Computed values

ferromagnetic Ni(111) with subsurface interstitial C, 2.1 C nm⁻², minimum-energy site for 2.15 Å ≤ depth ≤ 4.3 Å / rev-vdW-DF2 / C vib. freq. (fixed host, min. of 3 modes): 637 cm^-1 / vibrational wavenumber of C in the frozen host (intermediate mode of three): 639 cm^-1 / largest of the three carbon vibration frequencies in the rigid-lattice approximation: 657 cm^-1
excess carbon atom in a-Al60Ti40, in one cell, at the highest saddle of the easiest endless path, with nearby atoms Ti 1.97, Ti 1.97, Ti 2.00, Al 2.07 Å away / DFT (r2SCAN) (remark: a learned potential made the glass; no mode is imaginary here, as the unstable one also moves the host) / ω_min of the three C vibrational modes in the frozen-host approximation: 144 cm^-1 / frequency of the second-lowest of the three carbon vibrational modes with the host held fixed: 565 cm^-1 / highest of the three local vibrational mode (LVM) frequencies of C in the frozen host: 625 cm^-1
atomic carbon incorporated interstitially just below the (111)-oriented Mo surface, 1.9 C/nm², most stable site at depth ≤ 2.15 Å / rev-vdW-DF2 / C vib. freq. (fixed host, min. of 3 modes): 452 cm^-1 / vibrational wavenumber of C in the frozen host (intermediate mode of three): 588 cm^-1 / largest of the three carbon vibration frequencies in the rigid-lattice approximation: 706 cm^-1
excess carbon atom in a-Ta50C25N25, single model, ground-state site, Ta neighbours (2.07, 2.28, 2.31, 2.35, 2.44 Å) / DFT (r2SCAN) (remark: a most stable site has a host atom moved to another place, and a lower one may have been missed; a learned potential made the glass) / ω_min of the three C vibrational modes in the frozen-host approximation: 402 cm^-1 / frequency of the second-lowest of the three carbon vibrational modes with the host held fixed: 485 cm^-1 / highest of the three local vibrational mode (LVM) frequencies of C in the frozen host: 635 cm^-1
the transition state for diffusion of C into the Si-terminated MnP-type RhSi(011) surface, axes b < a < c, 1.3 C atoms/nm², between its most stable site on the surface and that up to 2.15 Å deep / rev-vdW-DF2 / C vib. freq. (fixed host, lower of 2 modes ⊥ to path): 444 cm^-1 / larger of the two carbon normal-mode frequencies transverse to the reaction path with the host immobilized: 646 cm^-1
carbon interstitial in the subsurface region of NiAl(100) (Al-terminated), 1.5 C nm⁻², minimum-energy site for 2.15 Å ≤ depth ≤ 4.3 Å / rev-vdW-DF2 / C vib. freq. (fixed host, min. of 3 modes): 538 cm^-1 / vibrational wavenumber of C in the frozen host (intermediate mode of three): 564 cm^-1 / largest of the three carbon vibration frequencies in the rigid-lattice approximation: 813 cm^-1